Computed values

r2SCAN meta-GGA gives AuAlS2 in No. 166 a K0 of 88 GPa.
r2SCAN meta-GGA predicts that Ca2Rh2Zn3Ga in Cm has a K0 of 66 GPa.
Measurements on Mo2N (phase not stated) find a bulk modulus of 301 GPa. r2SCAN meta-GGA predicts that Mo2N in No. 166 has a K0 of 326 GPa.
r2SCAN meta-GGA predicts that La6YAl2 in No. 12 has a K0 of 32 GPa.
r2SCAN meta-GGA predicts that Sc2InS4 in No. 227 has a K0 of 58 GPa.
r2SCAN meta-GGA predicts that Zr3NiPt2Ga2Al in No. 38 has a K0 of 163 GPa.
r2SCAN meta-GGA gives BaCrN2 in No. 64 a K0 of 90 GPa.
r²SCAN+rVV10 gives (HNO3)(XeF2) in No. 62 a K0 of 16 GPa.